Simulation summary

[PBEsol] α-cristobalite SiO2(101) with 4.9 single silanols per nm², band of the symmetric Ru-C stretch of CH bonded to two C and Ru (one mode per cell) at the reacting site after the step O-H* + RuCp2 → O-Ru(C5H5)* + CpH, 1.6 nm² cell (remark: not checked against measurements; the product may have lower forms; less sure, as it couples to atoms that were held): IR intensity per cell with the field normal to the surface = 9.2 km/mol
[B2GP-PLYP-D3(BJ)//ωB97X-D3(BJ)] gas-phase dissociative electron attachment e⁻ + BF3(PMe3) → BF3⁻ + PMe3 (remark: not checked against measurements): thermochemical onset at 0 K = 1.27 eV
[r²SCAN on r²SCAN+rVV10 geometries] bare Ge(100) slab with p(2×2) dimer buckling, surface Ge atom (bonded to 3 Ge, and to Si of the adsorbate; 0.4 Å below the adsorbate-free surface's top heavy atom) beside reacted trisilylamine (split into H8NSi3 (on Ge) and H (on Ge)), adsorbed at an areal density of 0.78/nm² (remark: other products may be lower): ground-state Bader charge of Ge = -0.13 e, Bader charge on Ge in the core-hole state, including the charge of the hole = -0.64 e
[r²SCAN on HSE06 geometries] 4H-SiC (P63mc), interstitial Si, 4H polytype, charge +3, spin 1/2, about C3v symmetry, nucleus: C with 4 Si at 1.87 to 1.90 Å, 4.7 Å from the atom with the most spin, mean of 3 alike (remark: this charge is never the stable one): spin density integrated over the atom's Voronoi cell = 0.008 electrons
[PBE0-D3(BJ)//ωB97X-D3(BJ)] gas-phase dissociative ionization e⁻ + IrCp2 → IrCp⁺ + Cp + 2 e⁻ (remark: not checked against measurements): thermochemical onset at 0 K = 11.00 eV
[r²SCAN ΔSCF on r²SCAN+rVV10 geometries] gaseous benzenethiol (PhSH), C atom (bonded to H and 2 C; C-C 1.39 to 1.40 Å; one of 2 alike), isolated molecule: C 1s core-electron binding energy (CEBE) relative to vacuum after calibration to a single measured line = 290.24 eV, carbon 1s core-electron binding energy shift (ΔCEBE) from C bonded to 4 H in gaseous CH4 = -0.60 eV, initial-state component of the C 1s binding energy shift with respect to C coordinated by 4 H atoms in gaseous CH4 = 0.93 eV, final-state relaxation contribution to the C 1s chemical shift from carbon bonded to 4 hydrogen atoms in the free CH4 molecule = -1.53 eV
[rev-vdW-DF2//r²SCAN+rVV10] amorphous Al2O3 with 7.2 OH per nm², reaction OH* + BuNH2 → C4H10N* + H2O (BuNH2 = butylamine), 1.11 nm² cell (remark: not checked against measurements; one patch of a glass that a learned potential made; the slab has a lower form): reaction energy to the adsorbed products, relative to the separated reactants = -0.29 eV, reaction energy from the separated reactants to the separated products = 0.47 eV, reaction energy including product desorption, relative to the separated reactants, with the surface annealed = 0.32 eV, by-product desorption energy = 0.76 eV
[a collision-limit estimate on PBE0-D3(BJ) with Lindemann falloff] gas-phase reaction CH3CH2CH2N(CH3)CH3 → CH3CH2CH2 + N(CH3)2 (remark: not checked against measurements): lg(k_upper / s⁻¹) at 300 °C, 100 Pa of N2 = -7.6
[PBEsol] WSi2, step along [001] on the (110) surface, C11b structure, unreconstructed, one layer high, from the vicinal (210) surface with terraces 6.8 Å wide (remark: such dipoles came out smaller than the few measured ones): step dipole moment per repeat unit (positive when it reduces the work function) = -0.489 D
[HSE06 on r²SCAN geometries] amorphous InGaZnO4 of low density (5.24 g/cm³), In atom (neighbours O at 2.10, 2.11, 2.12, 2.18 and 2.37 Å; nearest metal Zn at 3.05 Å; 5.3 Å from the defect) at an O vacancy (charge +1; the missing O was bonded to 3 In and 1 Zn; nearest metals In at 1.6 Å, In at 2.0 Å, In at 2.8 Å, Zn at 2.8 Å and Zn at 3.3 Å) (remark: a learned potential made the glass; this form is never the stable one in HSE06): s-projected atomic spin population (PAW sphere) = 0.002 electrons, on-site p spin magnetisation within the PAW radius = 0.003 electrons, d spin density integrated over the atom's PAW sphere = 0.001 electrons
[r²SCAN+rVV10] polar orthorhombic (Pca21) HfO2 with Ga on 18.8% of the cation sites and compensating vacancies on 4.69% of the O sites, stress-free, one quasi-random Hf26Ga6O61 cell (remark: not checked against measurements): bulk modulus K (VRH) = 182 GPa, G_VRH = 87 GPa
[HSE06] t-phase ZrO2 (P42/nmc) with 18.8% Yb (cation-site basis) and 4.69% compensating O vacancies (O-site basis), zero pressure, one Zr26Yb6O61 SQS (remark: not checked against measurements; the tetragonal cell is distorted, and is tetragonal only on average; nearer to cubic than to tetragonal): shortest pseudocubic lattice parameter = 5.131 Å, intermediate axis length of the pseudocubic unit cell = 5.132 Å, longest pseudocubic axis = 5.138 Å
[transition-state theory on PBE0-D3(BJ)] the gas-phase reaction SiH3(NMe2) → SiH4 + MeN=CH2 (remark: not checked against measurements): log10 of the high-pressure-limit unimolecular rate constant k∞ in s⁻¹ at 200 °C = -22.0, log10 of the high-pressure-limit unimolecular rate constant k∞ in s⁻¹ at 300 °C = -15.9, log10 of the high-pressure-limit unimolecular rate constant k∞ in s⁻¹ at 400 °C = -11.5
[PBE0-D3(BJ)//ωB97X-D3(BJ)] reactant complex of the gas-phase oxidative addition Ir(MeCp) + SiH2Cl2 → Ir(SiH2Cl)(MeCp)Cl, S = 1 (remark: not checked against measurements; strong spin-orbit coupling is left out): enthalpy relative to the separated reactants at 298 K = -14.6 kJ/mol
[HSE06] wurtzite GaN (P63mc), Na_Ga, global-minimum configuration found for each charge state (remark: not checked against measurements): change in defect formation energy at -1.5% volumetric strain under hydrostatic deformation, charge state -2, Fermi level at the VBM = 160 meV, change in defect formation energy at +1.5% volumetric strain under hydrostatic deformation, charge state -2, Fermi level at the VBM = -162 meV, formation energy at -2% (001) biaxial strain relative to the unstrained crystal, charge state -2, Fermi level at the valence band maximum = 216 meV, formation energy at +2% (001) biaxial strain relative to the unstrained crystal, charge state -2, Fermi level at the valence band maximum = -565 meV, change in defect formation energy at -1% strain under uniaxial stress along [100] for charge state -2, most favorable orientation, Fermi level at the VBM = -35 meV, change in defect formation energy at +1% strain under uniaxial stress along [100] for charge state -2, most favorable orientation, Fermi level at the VBM = -120 meV
[r²SCAN] zincblende CdTe, H_i, charge -1, C2v symmetry, local vibrational mode: the highest of 3, an asymmetric Cd-H-Cd stretch: harmonic frequency shift on replacing the defect's hydrogen with deuterium = -327.8 cm-1, harmonic isotopic frequency ratio ω_H/ω_D (D substituted for the H atom of the defect) = 1.411
[harmonic transition-state theory on r²SCAN+rVV10//rev-vdW-DF2] the reaction CH3CC(O)CHC* → CH3C* + CCHCO* on Ru(0001) (remark: the same calculation in rev-vdW-DF2 missed its lab check on barriers): log10(k_1/s⁻¹), forward step, T = 200 °C = 9.8, log10(k_1/s⁻¹), forward step, T = 300 °C = 10.4, log10(k_1/s⁻¹), forward step, T = 400 °C = 10.8, log10 k_b (s⁻¹ per site, unit coverages) at 300 °C = 1.6
[r²SCAN+rVV10] trisilylamine adsorbed on bare Si0.5Ge0.5(100), with buckled dimers (p(2×2)), coverage 0.82 per nm², intact (remark: this method missed its lab check; one random arrangement of the alloy; at best metastable, as a reacted form is lower in r2SCAN+rVV10): E_ads (negative for stable adsorption) = -1.03 eV
[r²SCAN] CuAl2 (I4/mcm), free-standing 0.57 nm thick (110) film, 5 atomic layers, both faces Al-terminated and cut 1.35 Å above the next Al layer, with 4.9 F atoms/nm² adsorbed in an ordered layer on the top face, 300 K, current along [001] (remark: not checked against measurements): ballistic conductance per unit width G/W = 4.15 G₀/nm, Sharvin conductance per unit area = 0.568 ×10¹⁵ S/m², area-normalized ballistic conductance relative to bulk = 0.510, fraction of bulk conductivity at the same constant scattering time = 0.248, fraction of the adsorbate-free film's ballistic conductance along the same lattice direction = 0.638
[HSE06] doubly H-occupied O vacancy in amorphous indium gallium zinc oxide (In:Ga:Zn = 2:1:3), averaged over sites (remark: a learned potential made the glass; not checked against measurements): lowest single-jump barrier, M–H → M′–H, charge 0 = 0.65 eV
[PBE0-D3(BJ)//ωB97X-D3(BJ)] CH2FCN → CHFCN + H (gas phase), parent molecule: fluoroacetonitrile (remark: not checked against measurements): dissociation energy at 0 K = 3.69 eV
[RPBE//rev-vdW-DF2] N2H4 on Ir(211) (remark: the same calculation in rev-vdW-DF2 missed its lab check on binding energies): harmonic free energy of adsorption at 10 Pa and 200 °C = 0.07 eV, harmonic free energy of adsorption at 10 Pa and 300 °C = 0.32 eV, harmonic free energy of adsorption at 10 Pa and 400 °C = 0.58 eV
[r²SCAN+rVV10] isolated In atom on substrate-free 1H-WSe2 single layer with two side-by-side through-thickness Se divacancies, at the highest point of the minimum-energy path through the sheet (remark: the highest hop lies on one face, not in the crossing): atom-to-midplane distance of the sheet = 3.86 Å, Bader effective charge of In, positive for electron loss = 0.70 e, Hirshfeld moment on In = 0.01 Bohr magnetons, total spin magnetic moment = 1 Bohr magnetons, minimum In–Se distance = 2.86 Å, deformation energy of the sheet = 0.27 eV
[r²SCAN] diamond cubic Si (Fd-3m), C_Si-N_i complex, charge 0, C1 symmetry, local vibrational mode: the 3rd highest of 5, mainly a stretch of Si-C: ω_harm = 687 cm-1, harmonic wavenumber for a supercell of 64 lattice sites with single-k-point sampling = 673 cm-1, harmonic frequency ω with nitrogen-15 substituted for the defect's nitrogen-14 atom = 686 cm-1, ω_harm (¹²C → ¹³C at the defect's C) = 667 cm-1, harmonic frequency with one ²⁸Si atom 1.73 Å from the defect's N replaced by ³⁰Si = 684 cm-1